First-principles data

[DFT (r2SCAN)] AlKTe2 [I4/mcm]: ΔEf = -0.96 eV per atom
[DFT (PBEsol)] CdPb5Se3Te3 [P3m1]: ΔEf = -0.43 eV per atom
[DFT (r2SCAN)] CsIO3 (cesium iodate) [Pmn2_1]: ΔEf = -1.13 eV per atom [experimental value: CsIO3 (phase not stated): formation enthalpy = -526.3 kJ/mol (298 K)]
[PET-OMat-S (machine-learned potential)] SnSc2Se3S [Cm]: ΔEf = -1.36 eV per atom
[DFT (PBEsol)] HfRh2Co [P4/mmm]: ΔEf = -0.55 eV per atom
[hybrid DFT (HSE06)] Al2ScYN4 [P4mm]: ΔEf = -1.42 eV per atom
[DFT (r2SCAN)] AlWTaTi [Pmmm]: ΔEf = -0.14 eV per atom
[DFT (r2SCAN)] InCu2AgSe4 [I-42m]: ΔEf = -0.33 eV per atom
[rev-vdW-DF2] As2S2Te [R3m]: ΔEf = -0.14 eV per atom
[DFT (r2SCAN)] K2Ba2GaBO6 [Cm]: ΔEf = -2.37 eV per atom
[DFT (r2SCAN)] In2Al2N3As [Pmm2]: ΔEf = -0.51 eV per atom
[DFT (LDA)] ordered Ga0.25In0.75As0.75Sb0.25 [Cm] (remark: doubtful: it includes the strain energy of another functional's geometry): ΔEf = -0.19 eV per atom
[DFT (PBEsol)] Mg2SrSb2 [I4/mmm]: ΔEf = -0.66 eV per atom
[r²SCAN-L] Ru4RhAl5 [P4/mmm]: ΔEf = -0.77 eV per atom
[DFT (LDA)] Al5Ni4Ti [P4/mmm]: ΔEf = -0.66 eV per atom
[DFT (r2SCAN)] ordered GeS0.2Se0.4Te0.4 [I4mm]: ΔEf = -0.06 eV per atom
[DFT (PBEsol)] TaNb3P4O4 [Cm]: ΔEf = -1.18 eV per atom
[DFT (LDA)] Bi3Sb2Te [P-3m1]: ΔEf = -0.03 eV per atom
[MACE-MPA-0 (machine-learned potential)] Zr2GaS4 [P2/m]: ΔEf = -1.28 eV per atom
[PET-OMAD-S (machine-learned potential)] MgRb2SiS4 [I-42m]: ΔEf = -1.18 eV per atom
[DFT (PBEsol)] ordered BeCd0.5Zn0.5O2 [P3m1]: ΔEf = -1.80 eV per atom
[hybrid DFT (HSE06)] CoPtCu10 [C2/m]: ΔEf = -0.07 eV per atom
[hybrid DFT (HSE06)] Ti3MoSi4 [Pmm2] (remark: doubtful: it includes the strain energy of another functional's geometry): ΔEf = -0.45 eV per atom
[r²SCAN+SOC] Hf2CS [R3m]: ΔEf = -1.51 eV per atom
[DFT (r2SCAN)] LaInSiSn [Pmmm]: ΔEf = -0.39 eV per atom
[hybrid DFT (HSE06)] Y2TaNbSi2 [P-4m2] (remark: doubtful: it includes the strain energy of another functional's geometry): ΔEf = -0.72 eV per atom
[OFR2] SrYSn4 [I-4m2]: ΔEf = -0.41 eV per atom
[r²SCAN+SOC] alpha-silicon nitride: ΔEf = -1.28 eV per atom [experimental value: formation enthalpy = -828.9 kJ/mol (α)]
[SevenNet-l3i5 (machine-learned potential)] CuPtAgAl [F-43m]: ΔEf = -0.29 eV per atom
[r²SCAN+SOC] W8TiTa [P-1]: ΔEf = -0.06 eV per atom
[rVV10] AuSH [P-1] (remark: doubtful: it relaxed to a cell whose proportions differ from the given one's by over 8%): ΔEf = -0.07 eV per atom
[hybrid DFT (HSE06)] Zr5Cr [Cmmm]: ΔEf = 0.12 eV per atom